Simulation summary

With ωB97M-V/SMD//B3LYP-D4, we obtain for the third intermediate in the aqueous cleavage of the Si-N bond of Si(NH2)3-NH2 (a cluster model of silicon nitride) by HF with acetic acid (3 further explicit waters, etchant at 1 mol/L, its parts already together, associative path; at this point: adduct) a Si-N Wiberg bond order (bond to the leaving group) of 0.46, an intrinsic atomic orbital charge on the central Si of 1.76 e and an intrinsic atomic orbital charge on the leaving N of -0.76 e.
With ωB97M-V/SMD//B3LYP-D4, we obtain for the fifth intermediate in the aqueous cleavage of the Si-N bond of Si(NH2)2F-NHSiH3 (a cluster model of silicon nitride) by acid hydrolysis with H3O⁺ (3 further explicit waters, etchant at 1 mol/L, associative path; at this point: adduct) a Si-N Wiberg bond order (bond to the leaving group) of 0.45, an intrinsic atomic orbital charge on the central Si of 1.82 e and an intrinsic atomic orbital charge on the leaving N of -0.93 e.
Calculations on the second transition state in the aqueous cleavage of the Si-N bond of Si(CH3)(OH)2-NHSiH3 (a cluster model of SiCN) by HF2⁻ (3 further explicit waters, etchant at 1 mol/L, associative path; at this point: Si-N breaks) with ωB97M-V/SMD//B3LYP-D4 yield a Si-N Wiberg bond order (bond to the leaving group) of 0.20, an intrinsic atomic orbital charge on the central Si of 1.83 e and an intrinsic atomic orbital charge on the leaving N of -0.99 e.
With ωB97M-V/SMD//B3LYP-D4, we obtain for the third TS of H₃PO₄-promoted hydrolytic Si–N bond scission in aqueous Si(NHSiH₃)(OH)₂-NHSiH₃ (a molecular model of silicon nitride) (3 further explicit waters, etchant at 1 mol/L, associative path; at this point: H transfer) a Si-N Wiberg bond order (bond to the leaving group) of 0.37, an intrinsic atomic orbital charge on the central Si of 1.81 e and an intrinsic atomic orbital charge on the leaving N of -0.93 e.